First-principles data

According to DFT (LDA), Hg1 Zn8 (I4/mmm) has a computed band gap of 0.00 eV.